crystal & space group & case & method & remark & result \\
\hline
Sr3Bi2 & P-3m1 & (11-20) surface, 8.4 Å film & PBEsol & - & electron affinity 3.23 eV \\
SrY4In5 & P4/mmm & - & HSE06 & doubtful: it includes the strain energy of another functional's geometry & formation energy -0.56 eV/atom \\
Ti3Nb2CN4 & I4mm & neutral Nb vacancy (next to 4 C and 2 N), 50-atom cell & HSE06 & - & density of states within about 0.4 eV of the Fermi level 0.231 states/eV per atom \\
ordered ZnS$_{0.125}$Se$_{0.875}$ & R3m, no. 160 & neutral Zn self-interstitial, 48-atom cell & HISS & - & calculated widest gap near the Fermi level 1.709 eV; calculated gap between filled and empty levels 1.157 eV \\
FePt$_{14}$Ti & P4/mmm, no. 123 & neutral Pt vacancy (site 4 of 5), 32-atom cell & r2SCAN & - & mean outward shift of the defect site's first shell of neighbours -0.073 Å; largest shift of a host atom 0.074 Å \\
Ag$_{12}$InSn$_3$ & P4/mmm, no. 123 & neutral Sn self-interstitial, 32-atom cell, from the pure elements & r2SCAN+SOC & doubtful: it includes the strain energy of another functional's geometry & formation energy 2.87 eV \\
ordered Ba$_{0.5}$Sr$_{0.5}$Zn & R3m, no. 160 & neutral Zn vacancy (site 1 of 2), 28-atom cell, from the pure elements & PBEsol & - & formation energy 0.90 eV \\
A15 AuNb$_3$ & - & - & r2SCAN+rVV10 & - & density of states within about 0.4 eV of the Fermi level 1.137 states/eV per atom \\